First-principles data

When a N-for-O substitution (NO) in cubic scandium oxide (space group Ia-3) (net spin 2 μB at charge +3 and 1 μB at charge +2) is calculated with r2SCAN meta-GGA (remark: one charge is never the lowest (negative U); such barriers missed their lab check, and real ones can be far lower), the height of the crossing point above the initial-state minimum in the configuration coordinate diagram, electron capture at q = +3 is 1.88 eV and the classical h⁺ capture barrier (CCD curve crossing, q_initial = +2) is 0.11 eV.
We ran r²SCAN ΔSCF on HSE06 geometries on an O atom (bonded to 1 H at 0.97 Å, 1 Al at 1.88 Å and 1 Zn at 1.92 Å; bonded to the added H; 0.3 Å into the amorphous Al2O3 from the interface) at an O vacancy with added 2 H (charge +4; 0.3 Å into the amorphous InGaZn4O7 from the interface) in a stack of amorphous Al2O3 on an amorphous InGaZn4O7 substrate (remark: atoms' shifts narrowly missed their lab check; one small model of the interface; includes a wider rearrangement of the stack; an unsure alignment; atoms move off their sites; the passivant doesn't stay bonded at the defect) and found that its O 1s core-electron binding energy shift (ΔCEBE), zeroed at the interior average of the amorphous Al2O3 film without the defect is 2.41 eV.
When an ordered monolayer of the aminosilane C15H33NSi (O-H* + R-SiMe2(NMe2) → O-SiMe2R* + HNMe2, R = undec-10-enyl) on hydroxylated α-Al2O3(0001) surface with 15.3 bridging OH groups per nm² (3.41 molecules per nm², 2 per cell) is calculated with BEEF-vdW on rev-vdW-DF2 geometries (remark: not checked against measurements), the SAM formation energy per molecule vs the unfunctionalized surface and gas-phase precursor (negative if exothermic) is 0.55 eV.
We ran HSE06 on r²SCAN geometries on a Ga atom (bonded to 4 O; 3.97 Å from the defect) at an O vacancy (charge +2; the missing O was bonded to 3 Ga; nearest metals Ga at 1.4 Å, Ga at 2.2 Å, Ga at 2.4 Å, Ga at 3.4 Å and Ga at 3.5 Å) in amorphous indium-gallium oxide (1:5 In:Ga) (remark: such values missed their lab check; a learned potential made the glass; the structure isn't a minimum in HSE06; includes a lasting rearrangement of the glass; the sign means little, as η is near 1) and found that its NQCC C_Q for Ga-71 is -16.6 MHz.
When a N-for-Se substitution (NSe) in zincblende zinc selenide (space group F-43m) (in its lowest form at each charge) is calculated with HSE06 hybrid DFT (remark: not checked against measurements), the relaxation volume at charge -1, Fermi level at the top of the valence band is -30.0 Å^3, the relaxation volume in charge state -1 with the Fermi level at the conduction band minimum is -41.6 Å^3, the rate of change of the formation energy with equibiaxial tensile strain in (001), charge -1, Fermi level at the top of the valence band is 99 meV/% and the ∂E_form/∂ε for [110] uniaxial loading with free lateral relaxation, tensile strain positive, charge -1, Fermi energy at the VBM is 50 meV/%.
When an O atom (bonded to 2 Ga and 1 Zn; to 2 Ga and 2 Zn without the defect; 3.69 Å from the defect) at an O vacancy (charge +2; the missing O was bonded to 2 Ga and 1 Zn; nearest metals Zn at 2.1 Å, Ga at 2.1 Å, Ga at 2.5 Å, Ga at 3.1 Å and Ga at 3.7 Å) in amorphous gallium-zinc oxide (1:1 Ga:Zn) is calculated with r2SCAN meta-GGA (remark: not checked against measurements; a learned potential made the glass; includes a lasting rearrangement of the glass; without the cell's charged background, about 0.2 eV higher per unit of positive charge; with the core hole its sign may differ), the O 1s binding energy shift without final-state effects, relative to the O average in the defect-free film is -0.22 eV and the initial-state contribution to the O 1s binding energy shift, referenced to the same atom with no defect present is -0.42 eV.
When vacancy-mediated migration of Re in V2N (divanadium nitride) (space group P-31m) (on V's site, paired with a vacancy of V) is calculated with optB86b-vdW on r²SCAN geometries (remark: not checked against measurements; activation energies built on it missed their lab check), the activation energy for migration within the (001) plane is 3.32 eV, the E_m (3D), upper bound is 3.32 eV and the peak energy of the highest impurity–vacancy exchange step, measured from the most strongly bound impurity–vacancy pair is 3.34 eV.
When the reaction O-H* + O-Ga(OH)2* → (O)2Ga(OH)* + H2O (condensation; following O-H* + GaMe3 → O-GaMe2* + CH4 and then O-GaMe2* + H2O → O-GaMe(OH)* + CH4 and then O-GaMe(OH)* + H2O → O-Ga(OH)2* + CH4; the grafted Ga is bonded to one O and one OH of the surface) on hydroxylated monoclinic HfO2(-111) with 2.3 terminal and 2.3 bridging OH/nm² (1.31 nm² cell) is calculated with transition-state theory on ωB97M-V//r²SCAN+rVV10 (remark: not checked against measurements; the products lie above the transition state), the log10[k(100 °C)/s⁻¹] is -6.0, the log10[k(200 °C)/s⁻¹] is -2.1, the log10[k(300 °C)/s⁻¹] is 0.4 and the log10[k(400 °C)/s⁻¹] is 2.2.